HSE06@PBE predicts that a two-dimensional structure of SnBiSbTe$_4$ (+2% biaxial strain in its plane) has an electron affinity of 4.38 eV.